Simulation summary

## wurtzite GaN, Ti on the Ga site (TiGa), 1 in 24
r2SCAN+D3(BJ)-ATM results
remark: doubtful: the run may have ended in a false, metastable or unconverged electronic or spin state
substitution energy: -0.41 eV

## stishovite (SiO$_2$) [P4$_2$/mnm], Re on the Si site (ReSi), 1 in 16
DFT-PBEsol results
substitution energy: 6.47 eV

## MgZn3O4 [Cc], Cu substituting for Zn (site 3 of 3), 1 in 12
DFT-PBEsol results
substitution energy: 2.69 eV

## Al$_4$In$_3$MgSr$_2$ [P$\bar{4}$m2], Sn on the Al site (SnAl) (site 1 of 3), 1 in 16
PET-OMat-S (machine-learned potential) results
substitution energy: 0.03 eV